Calculated properties

RPBE run on Ti substituting for Al at the Σ3 (112)[1-10] symmetric tilt grain boundary in CsCl-type RuAl, 1.15 solute atoms per nm² (remark: not checked against measurements) finished: E_seg at the most stable site vs. the same site type in bulk RuAl (negative if bound) = -0.10 eV